Computed values

Compound	Symmetry	Case	Theory	Remark	Result
YbNiAl	P-62m	-	r²SCAN	-	maximum phonon energy 39 meV
Bi2Sn2Se5	P-3m1	-	r2SCAN+rVV10	-	mean on-site force constant Φii of Bi 81 N/m; mean on-site force constant Φii of Sn 48 N/m; mean on-site force constant Φii of Se 65 N/m
PdCrO4	Cmmm	temp. 300 K	r²SCAN	-	cubic-to-harmonic force ratio in percent at classical thermal displacements 12; four-phonon scattering as a percentage of all scattering of heat-carrying phonons 4; percentage contribution of tunneling to thermal conductivity 1
Cu2HgSiSe2S2	C2	at 300 K	r²SCAN	-	wavenumber below which modes carry 50% of the heat in a polycrystal with 100 nm grains 33 1/cm; wavenumber below which modes carry 90% of the heat in a polycrystal with 100 nm grains 88 1/cm
Ag5AuF6	C2/m	electrons	HSE06 with spin–orbit coupling	-	thermoelectric power (TEP) at 600 K with doping of 1e+18 per cubic centimetre -604 μV K⁻¹; thermoelectric power (TEP) at 600 K with doping of 1e+19 per cubic centimetre -406 μV K⁻¹; thermoelectric power (TEP) at 600 K with doping of 1e+20 per cubic centimetre -214 μV K⁻¹; thermoelectric power (TEP) at 600 K with doping of 1e+21 per cubic centimetre -63 μV K⁻¹
Ba3Sc4O9	R-3	at 300 K	r²SCAN	-	phonon thermal conductivity 2.6 W m-1 K-1; phonon thermal conductivity of the isotopically pure crystal 2.6 W m-1 K-1; lattice contribution to the thermal conductivity with 100 nm grains 2.3 W m-1 K-1; lattice heat diffusivity 1.1 mm²/s; CV per unit volume 2.36 MJ/(m³ K); heat-capacity-weighted phonon–phonon linewidth in per cent of frequency 4.1
SrAgScTe3	P21/m	-	HSE06 with spin–orbit coupling	-	intrinsic σ/τ along the most conductive axis at 600 K 0.0022 ×10¹⁸ per Ω m s; intrinsic σ/τ along the most conductive axis at 900 K 0.054 ×10¹⁸ per Ω m s; undoped electrical conductivity normalised by relaxation time τ (second principal axis, 600 K) 0.0015 ×10¹⁸ per Ω m s; undoped electrical conductivity normalised by relaxation time τ (second principal axis, 900 K) 0.038 ×10¹⁸ per Ω m s; smallest principal value of intrinsic σ/τ at 600 K 0.00052 ×10¹⁸ per Ω m s; smallest principal value of intrinsic σ/τ at 900 K 0.013 ×10¹⁸ per Ω m s
M-DyTaO4	-	-	r²SCAN	-	rms displacement of Dy along the a axis at 298 K 0.062 Å; rms displacement u_rms of Dy along [010] at T = 298 K 0.062 Å; Dy c-axis RMS displacement at 298 K 0.064 Å; rms displacement of Ta along the a axis at 298 K 0.056 Å; rms displacement u_rms of Ta along [010] at T = 298 K 0.061 Å; Ta c-axis RMS displacement at 298 K 0.053 Å
Al5Sb3Te3	Pmm2	-	HSE06 with spin–orbit coupling	-	intrinsic Seebeck coefficient at 900 K -354 μV K⁻¹
La3Ga2AlO9	P-3m1	n-type conduction	r2SCAN with spin–orbit coupling	-	maximum power factor per unit relaxation time (PF/τ) at 300 K 6.2 ×10¹⁰ W/(m K² s); maximum power factor per unit relaxation time (PF/τ) at 600 K 16 ×10¹⁰ W/(m K² s); maximum power factor per unit relaxation time (PF/τ) at 900 K 25 ×10¹⁰ W/(m K² s)
beta-HfNI	-	free holes	HSE06 with spin–orbit coupling	-	thermoelectric power (TEP) at 300 K with doping of 1e+18 per cubic centimetre 432 μV K⁻¹; thermoelectric power (TEP) at 300 K with doping of 1e+19 per cubic centimetre 240 μV K⁻¹; thermoelectric power (TEP) at 300 K with doping of 1e+20 per cubic centimetre 85 μV K⁻¹; thermoelectric power (TEP) at 300 K with doping of 1e+21 per cubic centimetre 19 μV K⁻¹
V3Se4	C2/m	temp. 300 K	r²SCAN	-	κL along a 6.5 W m-1 K-1; lattice thermal conductivity along [010] 8.5 W m-1 K-1; LTC along the c-axis 6.5 W m-1 K-1
MgCoF6	R-3	-	r2SCAN+U	-	phonon free energy Fph(50 K) 63 meV per atom; phonon free energy Fph(100 K) 62 meV per atom; phonon free energy Fph(200 K) 53 meV per atom; phonon free energy Fph(298 K) 37 meV per atom; phonon free energy Fph(600 K) -51 meV per atom; phonon free energy Fph(1000 K) -222 meV per atom
Ga(IO3)3	P63	-	r²SCAN	without LO-TO splitting	top zone-centre optical mode 833 1/cm
KTbGeS4	P21	-	r2SCAN+rVV10 and r2SCAN	-	centre of the most intense infrared absorption band 425 1/cm; integrated molar absorption coefficient of the strongest IR band 259 km/mol; ΣI_IR 1838 km/mol; max. polar LO freq. 447 1/cm
MnV2TeO7	P-1	temp. 600 K	r2SCAN+U	-	κL along a 3.2 W m-1 K-1; lattice thermal conductivity along [010] 2.8 W m-1 K-1; LTC along the c-axis 2.2 W m-1 K-1
BaSr2CrF8	P-1	-	r2SCAN+U and HSE06	-	static dielectric constant ε0 7
SrZn(SO4)2	R-3	-	r²SCAN	-	mean on-site force constant Φii of Sr 65 N/m; mean on-site force constant Φii of Zn 125 N/m; mean on-site force constant Φii of S 1244 N/m; mean on-site force constant Φii of O 364 N/m
BaZnCr2O8	R-3	electrons	HSE06 with spin–orbit coupling	The electrons are so heavy that they may hop rather than move in bands, which the calculation assumes	maximum power factor per unit relaxation time (PF/τ) at 300 K 12 ×10¹⁰ W/(m K² s); maximum power factor per unit relaxation time (PF/τ) at 600 K 15 ×10¹⁰ W/(m K² s); maximum power factor per unit relaxation time (PF/τ) at 900 K 14 ×10¹⁰ W/(m K² s)
Li2MnSiO4	Pmn21	-	r2SCAN+U	-	upper limit of the phonon spectrum 990 1/cm; highest longitudinal-optic mode frequency at the Brillouin zone centre 990 1/cm; average phonon wavenumber 448 1/cm; Debye temperature from the mean lattice vibrational frequency 859 K; maximum phonon gap 177 1/cm; ZPE 83.2 meV per atom
RbAlF4	P4/mbm	free holes	HSE06 with spin–orbit coupling	-	maximum power factor per unit relaxation time (PF/τ) at 300 K 22 ×10¹⁰ W/(m K² s); maximum power factor per unit relaxation time (PF/τ) at 600 K 29 ×10¹⁰ W/(m K² s); maximum power factor per unit relaxation time (PF/τ) at 900 K 30 ×10¹⁰ W/(m K² s)
BaTeO4	P21/c	temp. 300 K	r²SCAN	-	median mean free path of heat carriers 16 nm; median vg (heat carriers) 1.9 km/s; τ_median of heat-conducting phonons 8.5 ps
FeAuF6	R-3	temp. 300 K	r2SCAN+U	-	phonon thermal conductivity 6.2 W m-1 K-1; phonon thermal conductivity of the isotopically pure crystal 6.2 W m-1 K-1; lattice contribution to the thermal conductivity with 100 nm grains 4.5 W m-1 K-1; lattice heat diffusivity 2.4 mm²/s; CV per unit volume 2.63 MJ/(m³ K); heat-capacity-weighted phonon–phonon linewidth in per cent of frequency 3.0
Sn3W(PO4)6	R3	-	r²SCAN	signs depend on the cell's orientation	e11 component of the piezoelectric stress tensor -0.01 C/m²; e14 component of the piezoelectric stress tensor -0.08 C/m²; e15 component of the piezoelectric stress tensor 0.19 C/m²; e22 component of the piezoelectric stress tensor 0.10 C/m²; e31 component of the piezoelectric stress tensor 0.05 C/m²; e33 component of the piezoelectric stress tensor 0.00 C/m²